First-principles data

Cr in Fm-3m; DFT-PBEsol; DOS near E_F (about ±0.2 eV) 1.772 states/eV per atom; mean magnitude of the group velocity on the Fermi surface 3.296 10⁵ m/s; total energy with respect to the body-centered cubic phase 408.3 meV per atom